compound	system	method	closest Cl-Ir separation at the solute atom [Å]	QTAIM charge of the Cl solute [e]	Voronoi volume of the Cl solute [Å^3]
chlorine at the Σ9 (114)[1-10] symmetric tilt grain boundary in fcc iridium	most stable site, one solute atom per 1.25 nm²	DFT-r2SCAN	2.38	-0.33	17.1